DFT results

Task: estimate the r2SCAN+rVV10 shifted to the HSE06 gap result for monoclinic Br₆Cs₃KTl₂ in C2/m.
Answer: long-wavelength index of refraction 1.79, ion-clamped dielectric constant 3.20, index of refraction n for 589 nm light 1.84, double refraction at long wavelengths 0.014, birefringence value (Δn) at λ = 589 nm 0.016 and Vd 24